Calculated properties

DFT (PBEsol) run on TaNbWSi6 (Fmm2) (remark: without LO-TO splitting) finished: top optical phonon = 385 cm⁻¹
DFT (PBEsol) run on Na2CoSe2 (Ibam), neutral Se-on-Co antisite, 30-atom cell (remark: not the ground state; doubtful) finished: density of states within about 0.4 eV of the Fermi level = 0.636 states/eV per atom, spin polarisation near the Fermi level = -26.10 %, net spin moment of the cell = 8.988 μB, largest spin moment on one atom = 2.109 μB
HSE12s run on TiV2Ir (#131) finished: density of states within about 0.4 eV of the Fermi level = 0.592 states/eV per atom
mBEEF run on NiAgCuAl4 (Pm) (remark: doubtful: it includes the strain energy of another functional's geometry) finished: energy of formation = -0.19 eV per atom
r2SCAN meta-GGA run on Sc2SbBi (#194), cadmium incorporated on the scandium sublattice, site fraction 1/16 finished: substitution energy = 2.67 eV
MACE-MPA-0 (machine-learned potential) run on YAu3Ga2 (C2/m) finished: energy of formation = -0.55 eV per atom
TM run on A15 Nb3Pt finished: density of states within about 0.4 eV of the Fermi level = 1.113 states/eV per atom
HSE06 hybrid DFT run on Y5Ni2As (Fmmm), neutral As vacancy, 32-atom cell finished: density of states within about 0.4 eV of the Fermi level = 0.659 states/eV per atom
r2SCAN meta-GGA run on chromium antimony triselenide (CrSbSe3) (#62), titanium incorporated on the chromium sublattice, site fraction 1/8 finished: substitution energy = -0.99 eV
r2SCAN meta-GGA run on Ga3Bi (#99) (remark: doubtful) finished: density of states within about 0.4 eV of the Fermi level = 0.452 states/eV per atom
GAM run on Pt5B2 (#15), (110) surface, d_slab = 9.0 Å finished: density of states within about 0.2 eV of the Fermi level = 0.387 states/eV per atom
HSEsol run on ordered Hf0.7Zr0.3 (#71) finished: calculated band gap = 0.00 eV